Calculated properties

Crystal  Space group  Functional  Energy by which the lowest direct gap exceeds the band gap with the DD-r2SCANH functional [eV]
Cu1 In1 O8 W2  C2/c  DD-r²SCANH with spin-orbit coupling  0.04
CsAg2BiS3  P21/c  DD-r²SCANH with spin-orbit coupling  0.10
Al1 Cu1 S1 Te1  Cc  DD-r²SCANH with spin-orbit coupling  0.00
CsAlO2 (cesium aluminate)  Fd-3m  DD-r²SCANH with spin-orbit coupling  0.00
KTaWO6  Ima2  DD-r²SCANH with spin-orbit coupling  0.23
ZnSiSbP  I212121  DD-r²SCANH with spin-orbit coupling  0.00
La1 Mo1 O5  P2_1/c  DD-r²SCANH with spin-orbit coupling  0.08
zinc blende silver iodide  -  DD-r²SCANH with spin-orbit coupling  0.00
O15 Sr5 Ta4  P-3m1  DD-r²SCANH with spin-orbit coupling  0.03
O4 Sn1 Ti1  Cmmm  DD-r²SCANH with spin-orbit coupling  0.00
BaNpO4(OH)·H2O  P-1  DD-r²SCANH with spin-orbit coupling  0.00
wolframite-type magnesium tungstate  -  DD-r²SCANH with spin-orbit coupling  0.07
Ag2 Cd1 Se4 Si1  I-42m  DD-r²SCANH with spin-orbit coupling  0.00
In1 O9 Ta3  C2/c  DD-r²SCANH with spin-orbit coupling  0.00
Al1 Ge1 O3  P-31m  DD-r²SCANH with spin-orbit coupling  0.00
Na2TeO4 (sodium tellurate)  Pbcn  DD-r²SCANH with spin-orbit coupling  0.00